Simulation summary

Pb2YSbO6 (C2)
functional: r2SCAN meta-GGA
formation energy: -2.06 eV per atom

ZrSc$_3$C$_3$ (#214)
functional: DFT (PBEsol)
formation energy: -0.61 eV per atom

Ruddlesden–Popper Zr$_2$Ba$_3$O$_7$
functional: r2SCAN meta-GGA
formation energy: -3.47 eV per atom

MnGeO3(SO4) (P-3)
functional: r2SCAN+rVV10
formation energy: -1.63 eV per atom

ordered Sr$_{0.4}$Ca$_{0.6}$F$_2$ (#166)
functional: r2SCAN meta-GGA
formation energy: -4.20 eV per atom

PaK$_2$SbO$_6$ (#225)
functional: r2SCAN meta-GGA
formation energy: -2.61 eV per atom

In$_2$HgCu$_2$S$_5$ (#8)
functional: r2SCANh
formation energy: -0.59 eV per atom

Ta$_2$VO$_{15}$As$_3$ (#9)
functional: r2SCAN+D4
formation energy: -2.13 eV per atom